Q: What does r2SCAN give for the F-43m phase of BP with Sn-for-B substitution at 3.12% of the B positions (doping level 1.3×10²¹ cm⁻³) (periodic charge-neutral doping, pristine r2SCAN lattice constants) (remark: not checked against measurements)?
A: The mean linear lattice strain if the cell were freed is 0.977 %, the linear lattice strain per dopant density is 7.30 Å³ and the calculated change in the band gap from the dopants' lattice strain alone is 0.040 eV.